DFT results

Pd$_5$Cu$_2$Au (Immm, orthorhombic) / DFT (r2SCAN) / principal component of the electric field gradient at the copper site: -1.69 ×10²¹ V/m² / Cu-site field-gradient asymmetry parameter: 0.66 / magnitude of C$_Q$(Cu): 9.01 MHz / highest Cu NQR frequency: 4.82 MHz
UCuP$_2$ (I4/mmm, tetragonal) / DFT (r2SCAN) / principal component of the electric field gradient at the copper site: 0.40 ×10²¹ V/m² / Cu-site field-gradient asymmetry parameter: 0.00 / magnitude of C$_Q$(Cu): 2.11 MHz / highest Cu NQR frequency: 1.06 MHz